First-principles data

When gaseous WClBr (name: bromochlorotungsten) is calculated with ωB97M-V//ωB97X-D3(BJ) (remark: a ground state's spin is unsure; the ion may have a lower form), the tungsten 5d content of the orbital containing the added electron in the relaxed negative ion is 78 %, the bromine 4p content of the orbital containing the added electron in the relaxed negative ion is 10 %, the chlorine 3p content of the orbital containing the added electron in the relaxed negative ion is 9 % and the RMS radius of the excess-electron orbital in the relaxed anion is 1.7 Å.